DFT results

[TASK] interstitial H near a-SiO2 on a-InGaZnO4, model 2, host a-SiO2, depth from interface 2: 2.0 Å, bonded neighbors: 1 O at q = +1, 1 Ga and 1 In at q = -1 (remark: one site in one model; one charge is only metastable; its depth differs with its charge; the same calculation in HSE06 missed its lab check): +1/-1 CTL referenced to the VBM of amorphous InGaZnO4 = 2.53 eV